Calculated properties

According to r2SCAN, a (10-11) slab of trigonal Ga2BaGe2 in P-3m1 (13.4 Å film) has a work function Φ of 3.40 eV.